Li8Ge (I4/mmm) by r2SCAN meta-GGA -> heat of formation -0.14 eV atom⁻¹
Eu2SnSeTe2 (Immm) by r2SCAN meta-GGA (remark: doubtful: it includes the strain energy of another functional's geometry) -> heat of formation -1.45 eV atom⁻¹
ordered Cd0.875Hg0.125S0.875Se0.125 (R3m) by SevenNet-l3i5 (machine-learned potential) -> heat of formation -0.59 eV atom⁻¹
C10H12P2O4 (P-1) by r²SCAN+D3(BJ) -> heat of formation -0.29 eV atom⁻¹
ZrMoSn2S8 (C2/m) by PET-MAD-S 1.6 (machine-learned potential) -> heat of formation -0.84 eV atom⁻¹
Ge5Se2I6 (C2/m) by rev-vdW-DF2 -> heat of formation -0.48 eV atom⁻¹
La2GaAl2Sn (Ama2) by r2SCAN meta-GGA -> heat of formation -0.72 eV atom⁻¹
ordered ScHf0.5Zr1.5Al3 (P1) by r2SCAN meta-GGA -> heat of formation -0.47 eV atom⁻¹
ordered CrS1.5Se0.5 (P3m1) by r²SCAN+D3(BJ) -> heat of formation -0.63 eV atom⁻¹
BaAu2HfSe4 (I222) by DFT (PBEsol) -> heat of formation -0.94 eV atom⁻¹
MgGa2GeO6 (R-3) by DFT-LDA -> heat of formation -2.28 eV atom⁻¹
Hg5ZnSe5Te (P3) by PET-OMat-S (machine-learned potential) -> heat of formation -0.26 eV atom⁻¹
NbZn2 (I4/mmm) by RPA@r²SCAN (remark: doubtful: it includes the strain energy of another functional's geometry) -> heat of formation -0.10 eV atom⁻¹
FePd2Co2Pt4 (Cm) by DFT (PBEsol) -> heat of formation -0.08 eV atom⁻¹
ordered Hf0.5Zr0.5TiVRu (P-4m2) by HSE06 hybrid DFT -> heat of formation -0.59 eV atom⁻¹
TiMo2Al2 (P4/mbm) by PET-OMat-S (machine-learned potential) -> heat of formation -0.21 eV atom⁻¹
Au4Li4Ge (I4/mmm) by HSE06 hybrid DFT -> heat of formation -0.35 eV atom⁻¹
Cu2Zn3Ga3 (R32) by DFT-LDA -> heat of formation 0.00 eV atom⁻¹
BiSbTe (Pnma) by TPSS (remark: doubtful: it includes the strain energy of another functional's geometry) -> heat of formation -0.09 eV atom⁻¹
CuIn3Sb2Se2 (P-4m2) by HSE06 hybrid DFT (remark: doubtful: it includes the strain energy of another functional's geometry) -> heat of formation -0.36 eV atom⁻¹
Cu2ZnO3 (P-3m1) by SCAN (remark: doubtful: it includes the strain energy of another functional's geometry) -> heat of formation -0.89 eV atom⁻¹
Ti2V2SSe7 (P3m1) by SOGGA (remark: doubtful: it includes the strain energy of another functional's geometry) -> heat of formation -0.86 eV atom⁻¹
Sc4Bi3Se (Cmmm), Immm order with 42% unlike pairs by r2SCAN meta-GGA -> heat of formation -1.07 eV atom⁻¹
Y3Sc3Ga2N8 (R3m) by PET-OMat-S (machine-learned potential) -> heat of formation -1.34 eV atom⁻¹
Lu3YO6 (R-3) by DFT (PBEsol) -> heat of formation -3.61 eV atom⁻¹
V2Al (Cmcm) by r²SCAN+D3(BJ)-ATM -> heat of formation -0.20 eV atom⁻¹
SrCa2Ni9 (R-3m) by r2SCAN meta-GGA (remark: doubtful: it includes the strain energy of another functional's geometry) -> heat of formation -0.06 eV atom⁻¹
ordered Hf0.25Zr0.75CoPtIn (P-43m) by HSE06 hybrid DFT (remark: doubtful: it includes the strain energy of another functional's geometry) -> heat of formation -0.88 eV atom⁻¹
Pb3CdTe4 (Amm2) by DFT-LDA (remark: doubtful: it includes the strain energy of another functional's geometry) -> heat of formation -0.23 eV atom⁻¹
Ba4Al6O12Te (I-43m) by DFT (PBEsol) -> heat of formation -2.94 eV atom⁻¹
HoCo3B2 (P6/mmm) by DFT (PBEsol) -> heat of formation -0.53 eV atom⁻¹
TiZrSnS6 (R-3), ordered R-3 structure with 0% unlike-atom pairs by SevenNet-l3i5 (machine-learned potential) (remark: doubtful: it includes the strain energy of another functional's geometry) -> heat of formation -1.03 eV atom⁻¹